- Li3Cd28VSe32 [P-43m, No. 215]: r2SCAN+rVV10 density 5.38 g/cm³, energy relative to the most stable decomposition products 33 meV/atom, cohesion energy 2.83 eV atom⁻¹
- Zn12Sn5Si7N24 [C2, No. 5]: r2SCAN meta-GGA net magnetization 0.00 Bohr magnetons per atom
- Mn2FeAl4Si2 [I4/mmm]: r2SCAN meta-GGA density 5.03 g/cm³, energy relative to the most stable decomposition products 3 meV/atom, cohesion energy 4.17 eV atom⁻¹
- LuNiSi [P6_3/mmc, No. 194]: r2SCAN meta-GGA average volume per atom 16.5 Å³/atom
- Be2GeSiAs4 [Pc], interstitial H: the study of a defect (r2SCAN, against HSE06's band edges) defect formation energy for a midgap Fermi level, minimized over the allowed atomic chemical potentials 1.98 eV
- YPd5Tl2 (0 0 1) [I4/mmm, No. 139]: r2SCAN meta-GGA work function φ 3.53 eV
- La2HfTe5 [Pnma, No. 62]: the study of doping limits (r2SCAN+rVV10, against HSE06's band edges) p-type doping limit relative to the valence band maximum -0.31 eV, n-type pinning energy below the CBM -0.29 eV
- ThSnGe [Cmcm, No. 63]: r2SCAN meta-GGA E_f -0.66 eV atom⁻¹
- LiCd2InSe2S2 (0 1 0) [Pmc2_1, No. 26]: r2SCAN+rVV10 semi-local DFT ionization potential (IP) 5.89 eV, EA (semi-local DFT) 4.46 eV
- Sc3TaC3 [P2_1/m, No. 11]: r2SCAN+rVV10 E_f -0.75 eV atom⁻¹
- Nb5P4 (1 1 0) [I4/m, No. 87]: r2SCAN meta-GGA γ_surf 1.00 J/m^2
- ReAlSi (0 0 1) [P4/nmm, No. 129], slab: large: RPBE ΔE_H (RPBE) -0.65 eV, ΔE_Cl (RPBE) -2.00 eV, ΔE_H* − ΔE_Cl* (RPBE) 1.35 eV
- Co3Al4 [R-3m, No. 166]: r2SCAN meta-GGA (remark: the magnetic order is undecided) net magnetization 0.16 Bohr magnetons per atom
- V3O7 [C2/m, No. 12], along: 1 0 10: r2SCAN meta-GGA peak tensile stress σ_max of the ideal crystal 2.8 GPa, critical strain at the ideal tensile strength 5 %
- ScFeSi2 [Pbam, No. 55]: r2SCAN meta-GGA maximum local moment m_max 1.88 μ_B, volume magnetization μ0M 0.00 T, absolute DOS spin polarization at EF 0.00 %, energy by which FM order is favored over the best competing order -15 meV per magnetic atom
- K2Zn2Al7P9 [Imm2, No. 44]: HSE06 hybrid DFT calculated direct band gap 2.03 eV